Relaxed structures from a DFT study of the aqueous oxidation of the Si-Si bond of Si(SiH3)2(OH)-SiH3 (a cluster model of silicon) by H2O2; 4 further explicit waters, multistep oxidation

They can include metastable forms and fragments. Learned potentials proposed many of the starting structures.

The reactants' complex (20 H, 7 O and 4 Si atoms, singlet), relaxed in B3LYP-D4 in a continuum of water:
31
pbc="F F F"
O 0.203 -0.193 0
Si 0.662 -0.077 1.618
Si 3.007 -0.168 1.789
Si -0.319 -1.816 2.863
Si -0.122 2.012 2.351
O -2.438 0.201 -0.588
O -2.542 0.039 -2.015
O 0.93 1.919 -1.651
O -1.268 -2.208 -2.968
O 0.86 -2.348 -1.312
O -1.463 2.298 -2.887
H -1.742 -1.414 -2.62
H 3.412 -0.057 3.216
H 3.525 -1.453 1.247
H 3.631 0.948 1.028
H 0.055 -1.68 4.296
H -1.802 -1.767 2.749
H 0.146 -3.141 2.374
H 0.477 3.104 1.537
H 0.259 2.211 3.774
H -1.602 2.092 2.235
H -1.48 0.02 -0.403
H -2.184 0.908 -2.372
H 0.494 -1.02 -0.504
H 1.198 2.635 -1.055
H -1.901 -2.937 -2.885
H 0.703 1.167 -1.055
H 0.114 -2.377 -1.969
H 1.666 -2.234 -1.839
H -0.578 2.256 -2.439
H -1.901 3.079 -2.516

The products' complex (20 H, 7 O and 4 Si atoms, singlet), relaxed in B3LYP-D4 in a continuum of water:
31
pbc="F F F"
O -0.76 -0.858 0.779
Si 0.223 0.156 1.644
Si -1.14 1.057 3.339
Si 2.145 -0.979 2.383
Si 0.458 2.945 0.229
O 0.766 1.368 0.637
O 0.452 -2.434 -0.995
O -0.712 0.327 -3.102
O -2.48 0.493 -0.966
O 1.756 -0.079 -1.783
O -1.116 -2.377 -3.197
H -0.334 -1.499 0.141
H -2.437 1.523 2.778
H -1.41 0.01 4.359
H -0.463 2.203 4
H 1.773 -2.128 3.251
H 2.919 -1.489 1.219
H 3.012 -0.056 3.163
H -0.753 3.408 0.949
H 1.621 3.777 0.612
H 0.244 3.018 -1.233
H 1.472 -0.976 -1.502
H 0.766 -3.312 -0.732
H -1.335 0.492 -2.356
H -1 -1.394 -3.285
H -2.679 1.354 -0.569
H 1.624 0.468 -0.988
H 0.175 0.28 -2.679
H -1.946 0.017 -0.291
H -0.112 -2.561 -1.804
H -0.728 -2.754 -4.001

An intermediate (20 H, 7 O and 4 Si atoms, singlet), relaxed in B3LYP-D4 in a continuum of water:
31
pbc="F F F"
O -0.314 -1.271 0.547
Si 0.876 -0.086 0.914
Si -0.261 0.226 3.06
Si 2.894 -0.859 1.837
Si 0.933 2.258 0.534
O 1.483 -0.204 -0.908
O 1.7 -1.589 -1.349
O -1.771 -1.637 -2.82
O -2.092 1.776 -1.702
O -0.176 0.388 -2.727
O -2.722 -0.566 -0.459
H -0.079 -1.826 -0.216
H -0.214 -0.979 3.95
H 0.269 1.344 3.906
H -1.722 0.525 2.906
H 4.031 -0.987 0.879
H 3.329 0.073 2.917
H 2.719 -2.196 2.477
H 1.481 2.777 -0.752
H -0.431 2.849 0.68
H 1.76 2.838 1.632
H 0.523 0.199 -1.972
H 2.669 -1.628 -1.433
H -2.248 -1.409 -1.986
H -1.362 -2.501 -2.657
H -2.437 1.032 -1.148
H -1.867 2.485 -1.079
H -0.72 -0.471 -2.838
H -0.859 1.047 -2.344
H -3.483 -0.799 0.093
H -1.911 -0.809 0.057

An intermediate (20 H, 7 O and 4 Si atoms, singlet), relaxed in B3LYP-D4 in a continuum of water:
31
pbc="F F F"
O 0.51 1.003 0.928
Si -0.878 -0.302 0.395
Si -0.861 -1.182 2.58
Si -2.392 1.457 0.002
Si -2.341 -2.037 -0.515
O 0.124 -0.917 -0.883
O 1.439 -0.336 -1.2
O 2.719 0 1.956
O 3.232 -1.957 0.117
O 0.52 1.392 -3.105
O 0.993 2.905 -0.84
H 1.373 0.634 1.295
H -0.08 -2.452 2.604
H -0.301 -0.3 3.642
H -2.258 -1.526 2.964
H -3.754 1.026 0.422
H -2.091 2.746 0.684
H -2.456 1.736 -1.462
H -2.732 -1.813 -1.942
H -3.635 -2.128 0.233
H -1.768 -3.419 -0.47
H 0.957 1.567 -3.954
H 1.212 0.227 -1.981
H 2.587 -0.339 2.855
H 2.952 -0.788 1.404
H 0.383 3.651 -0.742
H 2.804 -2.809 0.293
H -0.413 1.233 -3.321
H 2.633 -1.495 -0.51
H 0.782 2.502 -1.713
H 0.74 1.722 0.264
